| Crystal | Case | Method | Remark | Result |
|---|---|---|---|---|
| reaction Rh(OH)(g) + e⁻ → Rh⁻(g) + OH(g) | - | ωB97M-V//ωB97X-D3(BJ) | not checked against measurements; an atom's spin-orbit lowering may be too small | thermochemical threshold energy at 0 K 2.21 eV |
| polar orthorhombic (Pca21) ZrO2 with Mg on 3.12% of the cation sites and compensating vacancies on 1.56% of the O sites | (111) film at -1% biaxial strain, one quasi-random Zr31MgO63 cell, single domain, axis 1 the long one and 3 along the polarization as counted from fluorite | PBEsol | not checked against measurements | elastic constant C44 78 GPa; elastic constant C55 80 GPa; elastic constant C66 114 GPa |
| CH₃ bound to the (001) face of β-Mo₂N terminated by both molybdenum and nitrogen | - | r2SCAN+rVV10//rev-vdW-DF2 | the same calculation in rev-vdW-DF2 missed its lab check on binding energies | harmonic free energy of adsorption at 10 Pa (200 °C) -0.98 eV; harmonic free energy of adsorption at 10 Pa (300 °C) -0.74 eV; harmonic free energy of adsorption at 10 Pa (400 °C) -0.50 eV |
| a-Si₃N₄ with 4.3 NH₂/nm² and 4.3 NH/nm² | reaction N-H* + Hf(OiPr)4 → N-Hf(OiPr)3* + iPrOH (Hf(OiPr)4 = tetraisopropoxohafnium) at a full inhibitor layer of acetic acid (bound by AcOH + NH2* → C2H3O2* + NH3; 4.3 per nm²), 1.16 nm² cell | r2SCAN+rVV10 | not checked against measurements; its edge-sharing tetrahedra may be unusually reactive; one patch of a glass that a learned potential made; the slab has a lower form | transition-state energy (relative to the separated reactants) 0.48 eV; shift of the transition-state energy by the inhibitor (inhibited less uninhibited surface, each at its best site) 1.67 eV; reaction energy (from the separated reactants to the adsorbed products) 0.08 eV; reaction energy (from the separated reactants to the separated products) 0.16 eV |
| OH-terminated amorphous Al₂O₃ (7.2 OH nm⁻²) | Si2H6 adsorbed, 1.11 nm² cell, gas at 10 Pa | transition-state theory on HSE06-D3(BJ)//r2SCAN+rVV10 | not checked against measurements; includes a surface proton's move; one patch of a glass that a learned potential made; the slab has a lower form | log10 of the equilibrium fractional coverage by the intact molecule, ignoring reactions (250 °C) -5.3 |
| non-crystalline In-Ga oxide of metal composition In:Ga = 1:1 | In atom (bonded to 5 O; 3.76 Å from the defect) at an O vacancy (charge 0; the missing O was bonded to 1 In and 2 Ga; nearest metals Ga at 1.4 Å, Ga at 1.6 Å, In at 2.6 Å, In at 3.8 Å and In at 3.9 Å) | r2SCAN | such values missed their lab check, which had only other elements; a learned potential made the glass; the sign means little, as η is near 1 | quadrupole coupling C_Q of ¹¹⁵In 168 MHz; field-gradient asymmetry η 0.94 |
| the reaction AlCpI* → AlI* + (Cp)* on Al/Rh-terminated RhAl(110) | - | RPBE//rev-vdW-DF2 | - | activation barrier from the adsorbed reactant 0.20 eV |
| adlayer of MoCp on Si-terminated tetragonal MoSi2(112) | 1.65 nm² cell | RPBE//rev-vdW-DF2 | not checked against measurements; a forced packing, past saturation | mean formation energy per adsorbate (4.2 per nm², against Mo(s), CH4(g) and H2(g)) 6.02 eV; mean formation energy per adsorbate (4.8 per nm², against Mo(s), CH4(g) and H2(g)) 6.71 eV |